First-principles data

[AM05] K2ZnSn2Se6 (P4/ncc): theoretical lowest direct bandgap = 1.63 eV
[DFT-HSE06] BaMn2As2 (I4/mmm), on the r2SCAN structure: theoretical lowest direct bandgap = 1.33 eV
[DFT-PBE] SrBi2O6 (P-31m): theoretical lowest direct bandgap = 1.46 eV
[HSEsol] RbAuI₃ (C2/m): theoretical lowest direct bandgap = 1.39 eV